Computed values

amorphous Ga-Zn-O with Ga:Zn = 5:1, O atom (bonded to 3 Ga; 3.95 Å from the defect) at an O vacancy (charge 0; the missing O was bonded to 2 Ga and 2 Zn; nearest metals Zn at 1.6 Å, Ga at 1.6 Å, Zn at 2.2 Å, Ga at 2.3 Å and Ga at 3.2 Å); LAK on r2SCAN geometries (remark: such values missed their lab check; a learned potential made the glass; the sign means little, as η is near 1); quadrupole coupling C_Q of ¹⁷O 3.78 MHz
N(CH3)2 adsorbed on Al/Ni-terminated NiAl(110) precovered with 7.5 Cl per nm², 0.94 nm² cell; rev-vdW-DF2 (remark: this method missed its lab check on clean surfaces); formation energy (against CH4(g), NH3(g) and H2(g)) 1.67 eV; change in adsorption energy from the clean surface (positive if weaker) 0.20 eV